| compound | system | functional | remark | result |
|---|---|---|---|---|
| thermal ALD of Ru on Ru(0001) from Ru(PhEt)(chd), then NH3 | doses: 10 Pa for 2 s then 100 Pa for 10 s, with 5 s purges, PhEt: ethylbenzene, chd: 1,3-cyclohexadiene | a mean-field microkinetic model on RPBE//rev-vdW-DF2 (worse than guessing on published processes) | this model missed its lab check; the model has no sink for the precursor's carbon, so any that stays limits growth; no growth of Ru; that may be false, as this functional puts deposition too far uphill | net Ru growth per cycle (100 °C) 0.00 atoms/nm²; net Ru growth per cycle (200 °C) 0.00 atoms/nm²; net Ru growth per cycle (300 °C) 0.00 atoms/nm²; net Ru growth per cycle (400 °C) 0.00 atoms/nm² |
| thermal ALD of RuSi on Ru/Si-terminated CsCl-type RuSi(110) from Ru(C6H6)(chd), then SiH2Cl2 | doses: 10 Pa for 2 s then 100 Pa for 10 s, with 5 s purges, chd: 1,3-cyclohexadiene | a mean-field microkinetic model on rev-vdW-DF2 (worse than guessing on published processes) | this model missed its lab check; growth from the precursor alone may be false; the model has no sink for the precursor's carbon, so any that stays limits growth; some by-products' volatility is assumed; no growth of RuSi, with solid SiC favoured; that may be false, as this functional puts deposition too far uphill | net Ru growth per cycle (100 °C) 0.00 atoms/nm²; net Si growth per cycle (100 °C) 0.00 atoms/nm²; net Ru growth per cycle (200 °C) 0.00 atoms/nm²; net Si growth per cycle (200 °C) 0.00 atoms/nm²; net Ru growth per cycle (300 °C) 0.00 atoms/nm²; net Si growth per cycle (300 °C) 0.00 atoms/nm² |